Calculated properties

| Compound | Space group | Case | Method | Remark | Electron affinity [eV] | measured |
|---|---|---|---|---|---|---|
| orthorhombic barium metaniobate | No. 20 | (010)-oriented surface, terminated by 4 O over 2 O, from the bulk band edges | DFT-HSE06 | - | 2.5 | - |
| ordered Hf₀.₈₇₅Zr₀.₁₂₅O₂ | No. 119 | (112)-oriented surface, terminated by a half layer of O over a half layer of Hf, a half layer of O and 4 O, from the bulk band edges | DFT-r2SCAN | - | 1.7 | - |
| C₈H₁₂MgN₂O₈ | No. 14 | (001)-oriented surface, terminated by a half layer of O over H, 2 H, O, C, CHO, CH₂N, MgC₂O₂, CH₂N, CHO, C, O, 2 H, H, 2 O and H, from the bulk band edges | r2SCAN+rVV10 | - | 2.6 | - |
| W₃Se₄S₂ | No. 187 | (0001)-oriented surface, terminated by Se over W, Se and S, from the bulk band edges | r2SCAN+rVV10 | - | 4.4 | - |
| corundum-type In2O3 | R-3c | (0001) surface, ending in In over 3 O, from the bulk band edges | DFT-r2SCAN | - | 4.9 | In2O3 (Ia-3): electron affinity 4.5 eV |
| Cd4ZnTe5 | R3m | (11-20) surface, ending in Cd4ZnTe5 over Cd4ZnTe5, from the bulk band edges | DFT-HSE06 | - | 4.1 | - |
| BaNi₂(PO₄)₂ | No. 148 | (011̄5)-oriented surface, terminated by O over O, from the bulk band edges | DFT-HSE06 | - | 2.9 | - |
| SrHfV₂O₈ | No. 12 | (112̄)-oriented surface, terminated by O over O, from the bulk band edges | DFT-r2SCAN | - | 4.5 | - |
| orthorhombic La₂TiO₅ | - | (001)-oriented surface, terminated by O over La, from the bulk band edges | DFT-r2SCAN | - | 1.5 | - |
| La5Si3N9 | Cmce | (111) surface, ending in N over N (out of SiN), Si, half a plane of N, Si (out of SiN), LaN, N, N and La, from the bulk band edges | DFT-r2SCAN | - | 1.7 | - |
| K₃NbS₄ | No. 62 | (010)-oriented surface, terminated by K over S, from the bulk band edges | r2SCAN+rVV10 | - | 1.8 | - |
| Cu2CdSnTe3Se | Cm | (001) surface, ending in half a plane of Cu over TeSe, from the bulk band edges | DFT-HSE06 | - | 4.5 | - |
| Y₃Si₂O₈Cl | No. 62 | (110)-oriented surface, terminated by 2 O (out of O₃Cl) over OCl (out of O₃Cl) and O, from the bulk band edges | DFT-r2SCAN | - | 2.5 | - |
| ZnBeTe₂ | No. 31 | (010)-oriented surface, terminated by BeTe over BeTe, from the bulk band edges | r2SCAN+rVV10 | - | 3.2 | - |
| titanite-type CaAlSiO₄F | - | (110)-oriented surface, terminated by SiO over O, from the bulk band edges | DFT-r2SCAN | - | 3.3 | - |
| Ba₃ZnON₂ | No. 123 | (100)-oriented surface, terminated by a half layer of Ba₂O over BaZnN₂, from the bulk band edges | DFT-HSE06 | The ionisation energy lies outside the usual range, so it may be wrong | 0.5 | - |